Calculated properties

| compound | measured | functional | calculated lowest direct bandgap [eV] |
|---|---|---|---|
| Rh2O3(II)-type In2O3 | In2O3 (Ia-3): band gap = 2.7 eV | hybrid DFT (HSE06) | 2.54 |